Calculated properties

An In atom (with a share of the trapped electrons; neighbours O at 2.07, 2.15, 2.25 and 2.35 Å; nearest metal In at 2.80 Å; 2.66 Å from the defect) at interstitial H (charge -1; as a hydroxyl; nearest metals Ga at 2.4 Å, Ga at 2.5 Å, Zn at 2.5 Å, Ga at 2.6 Å and In at 2.7 Å) in melt-quenched amorphous InGaZnO4 (quench rate 3 K/ps) was studied in r2SCAN (remark: not checked against measurements; a learned potential made the glass; metals trap two of the electrons, and in HSE06 such forms are almost never as stable as charge +1; includes a lasting rearrangement of the glass; without the cell's charged background, about 0.2 eV higher per unit of positive charge; with the core hole its sign may differ), where its ΔEB(In 1s, initial state) with respect to the pristine-film In average equals 0.23 eV and its initial-state indium 1s core-electron binding energy minus that of the same atom without the defect equals 0.35 eV.
the aqueous oxidation of the Ge-Si bond of GeHF2-SiH3 (a cluster model of SiGe) by H2O2 (3 further explicit waters, etchant at 1 mol/L, multistep oxidation) was studied in r²SCAN-D4/SMD//B3LYP-D4 (remark: this method missed its lab check), where its Gibbs energy change ΔG for forming the prereaction complex from the separated reactants at 25 °C equals 17.3 kJ mol⁻¹, its Gibbs free energy of the first intermediate (bond intact) relative to the separated reactants at 25 °C equals 38.2 kJ mol⁻¹, its G(INT2) − G(separated reactants) at 25 °C (bond cleaved, no new bond in its place) equals 27.6 kJ mol⁻¹, its Gibbs energy of the third transition state relative to the separated reactants (Ge-O forms, O-O breaks and H transfer, 25 °C) equals 41.4 kJ/mol and its free energy of the product complex with respect to the isolated reactants at 25 °C equals -435.6 kJ mol⁻¹.
The reaction RuCpEt(CO)2 → Ru(C5H5)Et(CO)* + CO* (RuCpEt(CO)2 = dicarbonyl(cyclopentadienyl)(ethyl)ruthenium) at a full inhibitor layer of butanethiol (bound by BuSH → C4H9S* + ½ H2; 5.7 per nm²), less one molecule per cell, on clean Ru(0001) surface (surface cell area 1.57 nm², p = 10 Pa) was studied in transition-state theory on optB88-vdW//r²SCAN+rVV10 (remark: not checked against measurements; from a constrained structure, not a true saddle; the inhibitors move aside, over an unknown barrier; the product can fall back, so it assumes a further step that takes 1 s; the top may be a constrained point on the way into the layer; with estimated vibrations), where its log10 of the site-normalized net reaction rate in s⁻¹ at 150 °C, with competing channels neglected equals -10.7, its log10 of the site-normalized net reaction rate in s⁻¹ at 250 °C, with competing channels neglected equals -10.6 and its log10 of the site-normalized net reaction rate in s⁻¹ at 350 °C, with competing channels neglected equals -11.2.
dissociation of adsorbed AlH2F into adsorbed AlH2 and an adsorbed F atom on Al-terminated γ-TiAl(110) was studied in optB88-vdW//rev-vdW-DF2 (remark: the same calculation in rev-vdW-DF2 missed its lab check), where its ETS − E(gas-phase reactant) equals -1.36 eV.
Within r²SCAN-D4//ωB97X-D3(BJ), the ClOF + O⁺ + 2e⁻ channel in the electron ionization of gas-phase ClO2F (remark: not checked against measurements) is found to have a thermodynamic energy threshold E_thr at 0 K of 17.06 eV.
A Mn_Hf center in monoclinic hafnium(IV) oxide (charge -1, spin 2, about C1 symmetry, nucleus: Mn with 6 O at 1.88 to 2.26 Å, part of the defect and with the most spin) was studied in PBEsol on HSE06 geometries (remark: not checked against measurements), where its ⁵⁵Mn quadrupole coupling constant CQ equals -48.0 MHz.
wurtzite-type GaN with scandium substituted on 33.3% of the cation sites (Ga32Sc16N48 SQS (one configuration), (0001) film strained biaxially by 0%, homogeneous +P to -P or reverse switching through the layered hexagonal structure) was studied in r²SCAN+rVV10 (remark: this method missed its lab check; real films switch at far lower fields), where its theoretical intrinsic coercivity from the steepest slope of the polarization-reversal path, forward equals 25.7 MV/cm and its intrinsic Ec from the steepest slope of the path (backward) equals 25.7 MV/cm.
Within rev-vdW-DF2//r²SCAN+rVV10, the reaction InCl3* + N2H4(g) → InCl3(N2H4)* at a top In atom (originally bonded to 5 O) on clean bixbyite In2O3(111) (surface area of 1.78 nm² per cell) (remark: not checked against measurements; a state may be metastable; the last uptake includes an O atom's return to its site) is found to have a reaction energy of the ligand's uptake of -1.28 eV.
Within HISS, the fluorine-decorated oxygen vacancy close to the a-Al2O3/bixbyite-In2O3(001) interface (within non-crystalline Al2O3, 5.2 Å from interface no. 1) (remark: one site in one model; a nearby site is lower; a lower state of another sort isn't counted; a lower structure may be missing; includes a wider rearrangement of the stack; not checked against measurements) is found to have a passivation energy (negative if exothermic) referenced to molecular F2, for EF at mid-gap in bixbyite In2O3 of -5.82 eV and a passivation reaction energy (negative if exothermic) from HF, releasing 1/2 H2 (Fermi level at mid-gap of bixbyite In2O3) of -2.78 eV.
Within B3LYP-D4/C-PCM, the fourth transition state in the aqueous cleavage of the Si-Si bond of Si(SiH3)F2-SiH3 (a cluster model of silicon) by HF2⁻ with NH4⁺ (3 further explicit waters, etchant at 1 mol/L, its parts already together, associative path; at this point: 2 H transfers) is found to have an internuclear distance of the scissile Si–Si bond to the leaving group of 5.128 Å and a magnitude of the unstable-mode frequency of 414 cm⁻¹.
Within r²SCAN+rVV10, the reaction HF(g) → HF(surface, split or whole) on rearranged amorphous SiO2 with free OH groups after adsorption of 4.1 HF/nm² (surface area of 1.45 nm² per cell) (remark: not checked against measurements; a rebuilt layer, which a real surface needn't reach; its edge-sharing tetrahedra may be unusually reactive; one patch of a glass that a learned potential made) is found to have an avg. reaction energy, zero to current coverage of -1.43 eV and an incremental reaction energy, averaged from 2.8 per nm² up to this coverage of -0.85 eV.
antipolar o-HfO2 (Pbca) with 12.5% Sm cation substitution compensated by 3.12% vacancies on the O sublattice (fully relaxed Hf28Sm4O62 supercell, one special quasi-random structure) was studied in r2SCAN (remark: not checked against measurements), where its ΔE vs. Pca2_1 equals -2.2 meV per formula unit.
Within r²SCAN-D4//PBE0-D3(BJ), the gas-phase reaction InMe2(CF3) → InMe2 + CF3 (remark: not checked against measurements) is found to have a bond dissociation enthalpy at 298 K of 245.9 kJ mol⁻¹.
TS1 (GaCl2(H2O)-PH2 + HBr, Ga–P cleavage, GaP cluster model, aq.) (3 further explicit waters, etchant at 1 mol/L, its parts already together, a path on which the metal first binds the new group; at this point: H transfer) was studied in ωB97M-V/SMD//B3LYP-D4, where its Ga(central)–P(leaving) Wiberg index equals 0.81, its partial charge on the central Ga from IAO population analysis equals 0.85 e and its intrinsic atomic orbital (IAO) charge of the departing phosphorus equals 0.03 e.
Within HSE06, a Ta_i center in elemental silicon-I (total spin moment of 3 μB in the +2 charge state and 2 μB in the +1 charge state) (remark: the spin is unsure; such energies were too low in their lab check) is found to have an Eem^vert (e⁻ capture, initial q = +2) of 0.79 eV, a vertical excitation energy from the defect level to the CBM, initial charge state +1 of 0.95 eV, a vertical photoluminescence energy for hole capture at charge +1 of 0.19 eV and an E_opt (vertical), hole photoionization to the valence band from charge +2 of 0.35 eV.
Within binary-encounter-Bethe (BEB) theory on Hartree-Fock orbitals with an ωB97M-V threshold, gaseous Se(iPr) (name: isopropylselenium) (remark: not checked against measurements) is found to have a total electron-impact ionization cross section at 70 eV of 12.1 Å², a total electron-impact ionization cross section at 100 eV of 11.6 Å², a total electron-impact ionization cross section at 200 eV of 8.91 Å², a total electron-impact ionization cross section at 500 eV of 5.10 Å² and a total electron-impact ionization cross section at 1000 eV of 3.06 Å².
an isolated neutral Ni–Ta atom pair (lowest-energy state found, with respect to the isolated atoms) was studied in scalar-relativistic ωB97M-V (remark: not checked against measurements; lacks spin-orbit coupling, which matters here), where its interaction energy at a separation of 1.6 Å equals 4.256 eV, its interaction energy at a separation of 1.8 Å equals 0.305 eV and its interaction energy at a separation of 2 Å equals -1.000 eV.
the reaction Ni(EtCp)2* + H* → Ni(EtCp)* + EtCpH* on Ni/Si-terminated NiSi(111) (EtCpH: 1-ethylcyclopentadiene) was studied in optB88-vdW//rev-vdW-DF2 (remark: the same calculation in rev-vdW-DF2 missed its lab check; the path may rise further; only an estimate, as no saddle converged), where its E_act vs. separately adsorbed reactants equals 1.76 eV.
Within HSE06-D3(BJ)//r²SCAN+rVV10 with a ωB97M-V cluster correction, the etch step (*Ge)2(*GeH)GeH + H2O(g) → (*Ge)2GeH(OH) + *GeH2 (H2O breaking the Ge-Ge dimer bond) on Ge(100)-(2×1), with one H on each dimer atom (1.28 nm² cell) (remark: not checked against measurements) is found to have a ΔE_ads prior to reaction (< 0 when bound) of -0.19 eV and a reaction energy from separated reactants to product of 0.03 eV.
Within optB88-vdW//rev-vdW-DF2, loss of one H atom from adsorbed CH3CH2CH3 to the surface, forming CH3CH2CH2* and H*, on Si-terminated CoSi2(111) (remark: not checked against measurements) is found to have a ΔEr (each adsorbed species calculated separately) of -0.01 eV.
The reaction Ti(CH3COO)4* + 4 H* (on O) → Ti vacancy holding 4 H + Ti(CH3COO)4(g) at a top Ti atom (originally bonded to 5 O) on clean TiO2(110) (rutile) (surface area of 1.15 nm² per cell) was studied in ωB97M-V//r²SCAN+rVV10 (remark: not checked against measurements; a state may be metastable; crowded by its periodic images; sensitive to the slab's thickness), where its desorption energy (E_des) of the etch product equals 3.49 eV.
A Ga atom (bonded to 4 O; 3.72 Å from the defect) at interstitial H (charge +1; as a hydroxyl; nearest metals Zn at 2.3 Å, Zn at 2.4 Å, In at 2.7 Å, In at 2.8 Å and Ga at 2.9 Å) in amorphous indium gallium zinc oxide with an atomic ratio of In:Ga:Zn = 4:2:3 was studied in r2SCAN (remark: such values missed their lab check; a learned potential made the glass; the structure isn't a minimum in HSE06; includes a lasting rearrangement of the glass), where its ⁷¹Ga quadrupolar coupling constant C_Q equals -9.6 MHz and its EFG asymmetry parameter η equals 0.67.
Within r²SCAN ΔSCF on HSE06 geometries, a Si atom (bonded to 2 O at 1.61 to 1.63 Å and 2 Si at 2.32 to 2.35 Å; 2.3 Å from the defect's centre; 1.3 Å into the Si from the interface) at a regular Si-Si bond with added H (charge 0; spin moment 1 μB; 1.8 Å into the Si from the interface) in a stack of SiO2-covered Si(001) (model #2) (remark: atoms' shifts narrowly missed their lab check; one small model of the interface; the mean of any spin-split line; atoms move off their sites; the passivant doesn't stay bonded at the defect; the named bond stays whole, and another breaks; the frozen core made Si's shifts 12% too large in test molecules) is found to have a ΔEB(Si 2p) referenced to the mean EB inside the Si without the defect of 1.60 eV.
The reaction AcOH → C2H3O* + O* + H* (in which further bonds part too; AcOH = acetic acid) on clean Mo(110) surface (A = 1.12 nm² per cell) was studied in rev-vdW-DF2//r²SCAN+rVV10 (remark: not checked against measurements; other bonds change too), where its E(adsorbed products) − E(separated reactants) equals -4.04 eV.